DFT results

AgFr2AsI6 (space group #225) by r2SCAN+SOC -> valence spin splitting 0.00 meV, valence spin splitting coefficient α 0.00 eV Å, conduction spin splitting 0.00 meV, conduction spin splitting coefficient α 0.00 eV Å
K6PbI8 (space group Fm-3m) by r2SCAN+SOC -> valence spin splitting 0.00 meV, valence spin splitting coefficient α 0.00 eV Å, conduction spin splitting 0.00 meV, conduction spin splitting coefficient α 0.00 eV Å
NaAg2IrCl6 (space group R-3) by r2SCAN+SOC -> valence spin splitting 0.00 meV, valence spin splitting coefficient α 0.00 eV Å, conduction spin splitting 0.00 meV, conduction spin splitting coefficient α 0.00 eV Å
PdCdMgO4 (space group #74) by r2SCAN+SOC -> valence spin splitting 0.00 meV, valence spin splitting coefficient α 0.00 eV Å, conduction spin splitting 0.00 meV, conduction spin splitting coefficient α 0.00 eV Å
LuICl2 (space group C2/m) by r2SCAN+SOC -> valence spin splitting 0.00 meV, valence spin splitting coefficient α 0.00 eV Å, conduction spin splitting 0.00 meV, conduction spin splitting coefficient α 0.00 eV Å
Mg2Y3Sb3O14 (space group #166) by r2SCAN+SOC -> valence spin splitting 0.00 meV, valence spin splitting coefficient α 0.00 eV Å, conduction spin splitting 0.00 meV, conduction spin splitting coefficient α 0.00 eV Å
ordered Mg0.75Cd0.25O (space group #47) by r2SCAN+SOC -> valence spin splitting 0.00 meV, valence spin splitting coefficient α 0.00 eV Å, conduction spin splitting 0.00 meV, conduction spin splitting coefficient α 0.00 eV Å
calcium metavanadate (space group #162) by r2SCAN+SOC -> valence spin splitting 0.00 meV, valence spin splitting coefficient α 0.00 eV Å, conduction spin splitting 0.00 meV, conduction spin splitting coefficient α 0.00 eV Å